| crystal | space group | theory | Mn 3d PDOS per atom integrated over occupied states | Mn 3d-band center vs. VBM (occupied states) [eV] | Rh 4d PDOS per atom integrated over occupied states | Rh 4d-band center vs. VBM (occupied states) [eV] | Ge 4s PDOS per atom integrated over occupied states | Ge 4s-band center vs. VBM (occupied states) [eV] |
|---|---|---|---|---|---|---|---|---|
| tetragonal MnRhGeO6 | #102 | r²SCAN+U | 4.8 | -5.00 | 6.9 | -3.61 | 0.6 | -8.87 |